Simulation summary

intermetallic Y2Hf4W9Re3 (P-3m1)
functional: GGA-PBE
formation energy from the elements: -0.1 eV/atom

francium gallium fluoride FrGaF4 (I4_1/a)
functional: r²SCAN
formation energy from the elements: -2.9 eV/atom

Cd4 Ge3 Se10 (C2)
functional: r2SCAN+rVV10
total magnetic moment per atom: 0.0 μB/atom

niobium ruthenium phosphide NbRuP (Pnma), (210) face
functional: RPBE
remark: on (210), nearest to P and Ru
DFT-RPBE energy of side-by-side N2 dissociation products: -0.82 eV

GaAs with 40% GaSb, doped with 10^18.85 cm⁻³ Be, grown at 500 °C with anion share 0.5
functional: VASP (PBEsol with hybrid band edges)
remark: in holes, at the solubility limit
log₁₀(doping limit/cm⁻³): 19.38

strontium niobium fluoride SrNbF7 (P312)
functional: r²SCAN
formation energy from the elements: -3.6 eV/atom

Br1 F5 Y2 (P2_1/c)
functional: r²SCAN
Young's modulus (Y): 48 GPa

lithium lead chloride Li5Pb2Cl13 (P-1), gap: HSE06, wavelength: 589, thickness: 500
functional: r2SCAN with spin-orbit coupling, by independent particles and with the shift to HSE06's gap, where absorption reaches 1 per μm
photon energy at α = 1 × 10⁴ cm⁻¹ including spin-orbit coupling (SOC): 2.45 eV

CaAuSn (F-43m), (331) surface
functional: r²SCAN
surface energy γ: 0.8 J m-2

B-doped Si (10^20.07 cm⁻³) grown at 800 °C
functional: our DFT code (r2SCAN)
log10 of the hole concentration in cm⁻³: 20.07
acceptor level above the valence band maximum: 0.0274 eV
supersaturation of the dopant: 0.278 eV

thallium palladium sulfide TlPd2S3 (R-3m), (0001) face
functional: r2SCAN+rVV10
surface energy γ: 0.3 J m-2

calcium magnesium oxide Ca25Mg2O27 (R-3m)
functional: r2SCAN+rVV10
formation energy from the elements: -3.2 eV/atom